DFT results

Within DFT (r2SCAN), ZrHfBr₈ in P2 is found to have a calculated density of 4.35 g cm⁻³, an energy relative to competing phases of 0 meV atom⁻¹ and a cohesion energy of 3.87 eV per atom.

Within rev-vdW-DF2, Mo₂Te₃ in P2₁/m is found to have a calculated density of 7.39 g cm⁻³, an energy relative to competing phases of 95 meV atom⁻¹ and a N(EF) of 0.18 per eV per atom.

NiK₃O₂ in P4₁2₁2 was studied in DFT (r2SCAN), where its calculated density equals 2.77 g cm⁻³, its energy relative to competing phases equals -26 meV atom⁻¹ and its cohesion energy equals 3.31 eV per atom.

Hf₃Bi₂Rb₂S₁₀ in P4₂/m was studied in r2SCAN+rVV10, where its calculated density equals 4.72 g cm⁻³, its energy relative to competing phases equals 111 meV atom⁻¹ and its cohesion energy equals 4.67 eV per atom.

Cs₇SbTe₂ in P2₁/m was studied in r2SCAN+rVV10, where its calculated density equals 4.05 g cm⁻³, its energy relative to competing phases equals 16 meV atom⁻¹ and its cohesion energy equals 2.29 eV per atom.

MoSb₂S in P-1 was studied in DFT (r2SCAN), where its calculated density equals 6.31 g cm⁻³, its energy relative to competing phases equals -24 meV atom⁻¹, its cohesion energy equals 3.82 eV per atom and its N(EF) equals 0.20 per eV per atom.

CuThKPo₃ in Cmcm was studied in r2SCAN+rVV10, where its calculated density equals 7.71 g cm⁻³, its energy relative to competing phases equals 33 meV atom⁻¹ and its cohesion energy equals 4.00 eV per atom.

Within DFT (r2SCAN), Ce6SiO12 in R-3 is found to have a calculated density of 6.50 g cm⁻³, an energy relative to competing phases of 125 meV atom⁻¹, a cohesion energy of 6.84 eV per atom and a N(EF) of 1.27 per eV per atom.